compound, symmetry, method, remark, alloy formation enthalpy from the P3̄m1 parent compounds ScAgTe₂ and ScAgSe₂ [meV/atom]
Sc₃Ag₃Te₂Se₄, "C2/m, monoclinic", PBE0, doubtful: it includes the strain energy of another functional's geometry, 6.023